Calculated properties

Within ωB97M-V/SMD//B3LYP-D4, hydrolytic Si–N bond scission by H3O⁺ in aqueous acid for silicon oxynitride modeled as the Si(OSiH3)(NH2)2-NHSiH3 cluster (plus 3 explicit H2O, etchant conc. 1 M, proceeding associatively) (remark: this method missed its lab check; probably overstates the barrier, as another protonated group would leave first; ωB97M-V's Si-N barriers are far below those from measured etch rates) is found to have a Gibbs energy barrier at 25 °C (largest rise from the reactants or any minimum reached first) of 50.1 kJ/mol and a log10 of the Eyring rate per bond in s⁻¹ (25 °C, 1 mol/L of etchant) of 4.0.
the reaction of the F⁻ ion with SiH(SiH3)2-H (a cluster model of Si) in water that breaks the Si-H bond (1 further explicit water, etchant at 1 mol/L, associative path) was studied in DLPNO-CCSD(T)/CBS//B3LYP-D4 plus ωB97M-V/SMD solvation (remark: this method missed its lab check; with so few waters the separated reactants lie too high, so the etchant seems too reactive), where its Gibbs energy barrier at 25 °C (largest rise from the reactants or any minimum reached first) equals 78.0 kJ/mol and its log10 of the Eyring rate per bond in s⁻¹ (25 °C, 1 mol/L of etchant) equals -0.9.
the aqueous oxidation of the Si-Si bond of SiH(SiH3)2-SiH3 (a cluster model of silicon) by H2O2 with NH3 (3 further explicit waters, etchant at 1 mol/L, its parts already together, multistep oxidation) was studied in ωB97M-V/C-PCM//B3LYP-D4 (remark: this method missed its lab check), where its Gibbs energy barrier at 25 °C (largest rise from the reactants or any minimum reached first) equals 94.0 kJ/mol and its log10 of the Eyring rate per bond in s⁻¹ (25 °C, 1 mol/L of preassociated etchant) equals -3.7.
Within r2SCAN-D4/SMD//B3LYP-D4, the Si–Ge bond oxidation reaction between SiH2(GeH3)-GeH3 (cluster representation of SiGe) and the aqueous H2O2/NH3 system (3 further explicit waters, etchant at 1 mol/L, its parts already together, an alternative to the lowest path found, one-step oxidation) (remark: this method missed its lab check; ωB97M-V's barriers for Ge and SiGe are far above those from measured etch rates) is found to have a Gibbs energy barrier at 25 °C (largest rise from the reactants or any minimum reached first) of 56.4 kJ/mol.